Crystal; Symmetry; Case; Method; Remark; Result
the reaction Ir(Cp)* → Ir* + (Cp)* on Ir(111) precovered with 3.9 N per nm²; -; 1.03 nm² cell; optB88-vdW//rev-vdW-DF2; this method puts whole depositions too far uphill; ΔEr (each adsorbed species calculated separately) 1.21 eV
ZrF₄ (bulk); C2/c; etch reaction ZrF4(s) + 2 Htfac(g) → ZrF2(tfac)2(g) + 2 HF(g) (tfac = trifluoroacetylacetonate); rev-vdW-DF2//r2SCAN+rVV10; only r2SCAN+rVV10 has a lab check's verdict; overall reaction energy, normalized per atom removed 1.68 eV
Ru(0001) covered by a quarter monolayer of hcp-hollow O in a (2×2) structure; -; band of the antisymmetric C-H stretch of CH3 bonded to Al and Ru (one mode per cell) at the reacting site after the step AlMe3 → AlMe2* + Me*, cell area 1.0 nm²; PBEsol; the product may have lower forms; mean bond length ⟨r⟩ of the stretching bonds 1.108 Å
hexafluoroacetylacetone (enol) adsorbed on GaN(0001), with OH on three in four of the top Ga atoms and H2O on the rest; -; coverage 0.95 per nm², intact; r2SCAN+rVV10; "not checked against measurements; the slab has an unscreened polarization field; the surface is metastable, as it has a lower form; at best metastable, as a reacted form is lower in r2SCAN+rVV10"; electronic adsorption energy ΔE_ads, exothermic negative -0.80 eV